Simulation summary

compound  symmetry  system  measured  method  remark  result
Nb3SnS8  P-4m2  -  -  rev-vdW-DF2  -  cell volume per atom 20.0 Å³ per atom
GaAlPBi  Pmm2  -  -  PBE  without LO-TO splitting  maximum zone-center phonon frequency (no LO-TO splitting) 366 cm-1
Zn5S2SeTe2  C2221  -  -  LDA  -  orientationally averaged effective hole mass (harmonic average) 0.246 m_0; E − E(Imm2 ordering) -1.328 meV atom⁻¹
AlBiO₃  R3̄, rhombohedral  biaxial ε∥ = -1.2%, (0001) plane  unstrained AlBiO3 (perovskite, R3c): density 8.201 g/cm³ (from unit-cell volume)  PBE+D3(BJ)  -  cell length a 4.974 Å; lattice parameter c 19.48 Å; calculated density 6.776 g/cm³; ⟨dNN⟩ 1.937 Å; minimum distance from Bi to its nearest neighbors 2.090 Å; distance from Bi to its farthest first-shell neighbor 2.090 Å
HfS₂  Fd3̄m, cubic  biaxial ε∥ = +2%, (111) plane  -  PBE  -  cell volume per atom 24.0 Å³ per atom
CsLuC₂O₆  C2/c, monoclinic  -  -  r2SCAN+D4  doubtful  orientationally averaged effective hole mass (harmonic average) 2.939 m_0
GeSiCSn  Cm  +1.5% biaxial strain in the (001) plane  -  PBE  -  cell length a 13.72 Å; unit-cell parameter b 3.860 Å; lattice parameter c 6.494 Å; calculated density 5.019 g/cm³; ⟨dNN⟩ 2.135 Å; minimum distance from Si to its nearest neighbors 1.920 Å
Mo3Co  Cmmm  -  -  LDA  -  calculated density 10.46 g/cm³; ⟨dNN⟩ 2.501 Å; cell length a 3.252 Å; unit-cell parameter b 4.138 Å; lattice parameter c 8.182 Å; average distance from the Mo site to its 8 nearest neighbors 2.650 Å